ωB97M-V//PBE0-D3(BJ) run on gas-phase reaction TaF4(NHtBu) → TaF4(NH2) + Me2C=CH2 (remark: not checked against measurements) finished: ΔH_rxn at 298 K = 64.8 kJ mol⁻¹, reaction Gibbs free energy at 298 K and 1 bar = 11 kJ mol⁻¹, reaction Gibbs free energy at 500 K and 1 bar = -27 kJ mol⁻¹, reaction Gibbs free energy at 700 K and 1 bar = -66 kJ mol⁻¹
ωB97M(2)//PBE0-D3(BJ) run on gas-phase reaction Hf(NEt2)4 + HF → HfF(NEt2)3 + HNEt2 (remark: not checked against measurements) finished: ΔH_rxn at 298 K = -124.5 kJ mol⁻¹
ωB97M(2)//PBE0-D3(BJ) run on gas-phase reaction Sn(iPr)(NMe2)3 + HF → SnF(NMe2)3 + C3H8 (remark: not checked against measurements) finished: ΔH_rxn at 298 K = -87.5 kJ mol⁻¹
CCSD(T)//PBE0-D3(BJ) run on gas-phase reaction Al(acac)I2 → Al(acac)I + I, acac: acetylacetonate (remark: not checked against measurements) finished: ΔrH(298 K) = 365.5 kJ mol⁻¹
ωB97M(2)//PBE0-D3(BJ) run on gas-phase reaction CH2F2 → CHF + HF (remark: not checked against measurements) finished: ΔrH(298 K) = 332.2 kJ mol⁻¹
ωB97M-V//ωB97X-D3(BJ) run on the gas-phase ligand exchange SiCl4 + SiH(CH3)3 → SiHCl3 + SiCl(CH3)3 (remark: not checked against measurements) finished: ΔrH(298 K) = -27.8 kJ mol⁻¹, Gibbs free energy of reaction at 100 °C and 1 bar = -33.0 kJ mol⁻¹, Gibbs free energy of reaction at 200 °C and 1 bar = -34.4 kJ mol⁻¹, Gibbs free energy of reaction at 300 °C and 1 bar = -35.8 kJ mol⁻¹, Gibbs free energy of reaction at 400 °C and 1 bar = -37.3 kJ mol⁻¹
ωB97M(2)//PBE0-D3(BJ) run on gas-phase reaction IrF3 + H2 → IrHF2 + HF (remark: not checked against measurements) finished: ΔH_rxn at 298 K = -105.5 kJ mol⁻¹
RPBE//PBE0-D3(BJ) run on gas-phase reaction Al(CH3)2F → Al(CH3)2 + F (remark: not checked against measurements) finished: ΔrH(298 K) = 636.9 kJ mol⁻¹
ωB97M-V//PBE0-D3(BJ) run on gas-phase reaction GeF4 + H2S → GeF3(SH) + HF (remark: not checked against measurements) finished: ΔH_rxn at 298 K = 0.9 kJ mol⁻¹, reaction Gibbs free energy at 298 K and 1 bar = -4 kJ mol⁻¹, reaction Gibbs free energy at 500 K and 1 bar = -7 kJ mol⁻¹, reaction Gibbs free energy at 700 K and 1 bar = -10 kJ mol⁻¹
PW6B95-D3(BJ)//ωB97X-D3(BJ) run on GeH4 + SiCl2 → GeH3SiHCl2 (insertion, gas phase) finished: ΔrH(298 K) = -146.8 kJ mol⁻¹
ωB97M-V//ωB97X-D3(BJ) run on bimolecular gas-phase exchange TaCl5 + Zn(C2H5)2 → Ta(C2H5)Cl4 + Zn(C2H5)Cl (remark: not checked against measurements) finished: ΔrH(298 K) = -47.0 kJ mol⁻¹, Gibbs free energy of reaction at 100 °C and 1 bar = -48.8 kJ mol⁻¹, Gibbs free energy of reaction at 200 °C and 1 bar = -49.5 kJ mol⁻¹, Gibbs free energy of reaction at 300 °C and 1 bar = -50.2 kJ mol⁻¹, Gibbs free energy of reaction at 400 °C and 1 bar = -50.8 kJ mol⁻¹
PBE0-D3(BJ) run on gas-phase reaction Al(CH3CH(CH2)CH3)Br2 → Al(CH3)Br2 + CH3CHCH2 (remark: not checked against measurements) finished: ΔrH(298 K) = 91.3 kJ mol⁻¹, reaction entropy at 298 K and 1 bar = 174 J/(mol K)